DFT results

amorphous In-Ga-Zn-O (In:Ga:Zn = 1:1:2), O atom (bonded to 2 Ga and 2 Zn; 3.40 Å from the defect) at interstitial H (charge -1; as H on metal; nearest metals Zn at 1.6 Å, Zn at 1.9 Å, Zn at 2.6 Å, Ga at 2.8 Å and Zn at 3.2 Å) | LAK on r²SCAN geometries (remark: such values missed their lab check; a learned potential made the glass; usually not the lowest form at this charge) | ¹⁷O C_Q: -1.82 MHz
sapphire (Al2O3), Pd dopant on an Al site (Pd_Al), charge +1, no free-carrier scattering, 1e20 defects/cm³, averaged over directions | HSE06 (partly with r²SCAN force constants) + T-matrix and Boltzmann transport (remark: the same calculation in r2SCAN missed its lab check on dopants that give free carriers; the defect's scattering is probably a little low) | reduction in lattice thermal conductivity at 300 K: 20 % | extra thermal resistivity at T = 300 K: 6.7 m K/kW
thermal ALD cycle MoF6 / purge / Al(CH3)3 / purge for Mo on Mo(110), doses: 10 Pa for 2 s then 100 Pa for 10 s, with 5 s purges | a mean-field microkinetic model on optB88-vdW//rev-vdW-DF2 (worse than guessing on published processes) (remark: this model missed its lab check; saturation is unsure, as dense layers rebuild the surface; no growth of Mo, with solid C favoured; that may be false, as this functional puts deposition too far uphill) | net Mo deposition per ALD cycle at 100 °C: 0.00 atoms/nm² | net Mo deposition per ALD cycle at 200 °C: 0.00 atoms/nm² | net Mo deposition per ALD cycle at 300 °C: 0.00 atoms/nm² | net Mo deposition per ALD cycle at 400 °C: 0.00 atoms/nm²
quartz (SiO2) in P3221, Ge-H pair (Ge_Si–H_i), charge -1, atom: Ge with 3 O at 1.86 to 1.89 Å, part of the defect | DFT (r2SCAN) | ground-state q_Bader(Ge): 1.35 e
zinc blende AlAs in F-43m, W dopant on an Al site (W_Al), charge +1, 2 unpaired electrons, no free-carrier scattering, 1e20 defects/cm³ | PBEsol (partly with r²SCAN force constants) + T-matrix and Boltzmann transport (remark: the same calculation in r2SCAN missed its lab check on dopants that give free carriers; the defect's scattering is probably a little low; leaves out scattering by the defect's spin or reorientation) | mean defect-induced phonon scattering rate at 0.5 THz: 0.11 ns⁻¹ | mean defect-induced phonon scattering rate at 1 THz: 2.8 ns⁻¹ | mean defect-induced phonon scattering rate at 1.5 THz: 51 ns⁻¹ | mean defect-induced phonon scattering rate at 2 THz: 120 ns⁻¹ | mean defect-induced phonon scattering rate at 3 THz: 59 ns⁻¹ | mean defect-induced phonon scattering rate at 4 THz: 55 ns⁻¹
reaction Al(Me-amd)* → Al* + Me-amd* on Ru(10-15), Me-amd: N,N'-dimethylacetamidinate | r²SCAN+rVV10//rev-vdW-DF2 (remark: this method puts whole depositions too far uphill) | energy of reaction with all species adsorbed separately: -0.33 eV
monoclinic (P21/c) HfO2 with Al on 6.25% of the cation sites, Ti on 3.12% of the cation sites and compensating vacancies on 1.56% of the O sites, stress-free, one quasi-random Hf29Al2TiO63 cell | DFT (PBEsol) (remark: not checked against measurements) | shortest lattice parameter of the pseudocubic cell: 5.085 angstrom | intermediate pseudo-cubic cell parameter: 5.131 angstrom | longest pseudocubic lattice constant: 5.274 angstrom
bare Co(0001), reaction Mo(C6H6)2 → Mo(C6H6)* + C6H6*, 0.84 nm² cell | r²SCAN+rVV10 (remark: this method missed its lab check on barriers; a higher saddle may lie on the way; a structure isn't fully relaxed; crowded by its periodic images; the saddle covers only part of the step) | apparent activation energy relative to the separated reactants: -1.38 eV
gallium nitride GaN in P63mc, tellurium at a substitutional nitrogen site at the extrinsic stacking fault on the (0001) plane, charge +1 | DFT (r2SCAN) | Bader charge on Te at the site closest to the fault plane: -0.65 e | distance between tellurium and its closest atom, for Te on the site nearest the fault plane: 2.419 angstrom | Bader charge of Te far from the fault: -0.68 e | shortest bond length of Te in the bulk-like region away from the fault: 2.427 angstrom
Si3N4, N PKA, β-Si3N4 structure, off the threefold axes, bonded to 3 Si, 182-atom cell at 0 K, kicked about 3° off [0001], 34° from pointing at a bonded neighbour, on a line that passes 0.1 Å from the N atom 2.9 Å ahead, one trajectory after a recoil of 20.6 eV | RPBE on r²SCAN geometries (remark: not checked against measurements) | maximum potential energy along the trajectory relative to the perfect crystal: 15.88 eV
N2 adsorbed on Rh(111) precovered with 9.9 O per nm², 1.01 nm² cell | optB88-vdW//rev-vdW-DF2 (remark: the same calculation in rev-vdW-DF2 missed its lab check on clean surfaces; the search may have missed a lower arrangement of the layer) | energy of adsorption (negative = exothermic): -0.19 eV
(100) surface of β-ZrF4, reaction Zr(C2H5)2* + F* + C2H6(g) → Zr(C2H5)3* + HF(g) at a top Zr atom (originally bonded to 6 F), 1.54 nm² cell | RPBE//r²SCAN+rVV10 (remark: not checked against measurements) | ligand uptake energy (negative = exothermic): 2.99 eV
the reaction SiHCl3* → SiHCl2* + Cl* on Si-terminated Mo3Si(110) | rev-vdW-DF2 (remark: this method missed its lab check; DFT didn't follow the whole path) | barrier height from the adsorbed reactant to the transition state: 0.01 eV | TS energy vs. gas-phase reactant: -0.48 eV
Ti on Hf's site in a stack of monoclinic HfO2(001) between Ti3AlC(001) electrodes, 3.0 Å from the electrode's outer plane at interface 1, at a site bonded to 6 O, 7.5×10¹³ per cm² | hybrid DFT (HSE06) (remark: one site in one model; another form of the defect shifts it differently; includes a false magnetism of the electrode; only its sign was checked against measurements) | Δφbn (positive if EWF rises): 0.20 eV
TiO2:Sc (anatase, 3 Sc_Ti and 1 Sc_int in 12 formula units), lowest arrangement found, stress-free, space group P1, the ideal anatase cell's axes a ≤ b | PBEsol on r²SCAN+rVV10 geometries (remark: not checked against measurements) | average a-axis dynamical effective charge of oxygen: -2.92 e | site-averaged b-axis Born effective charge of oxygen: -2.77 e | mean cc component of the Born effective charge tensor of O: -2.62 e
amorphous In-Ga-Zn-O (In:Ga:Zn = 3:1:2), O atom (bonded to 3 In and 1 Zn at 1.98 to 2.23 Å), defect-free, quenched sample 2 | r²SCAN with semicore states (remark: such values missed their lab check; a learned potential made the glass) | ¹⁷O C_Q: 1.33 MHz